Crystal, Symmetry, Theory, Result
AgBi₂Ni, "P-3m1, trigonal", r2SCAN+rVV10, formation energy from the elements 0.04 eV/atom
As₃Ge₃Rb (001) surface, "Pnma, orthorhombic", r2SCAN, ionization potential 3.00 eV
B₂C₂Ce, "P4/mbm, tetragonal", PBEsol, crystal density 5.86 g/cm³; energy above the convex hull of competing phases -20 meV atom⁻¹; DOS(EF) 0.92 per eV per atom
alpha-europium(II) metaborate, -, HSE06, formation energy from the elements -2.78 eV/atom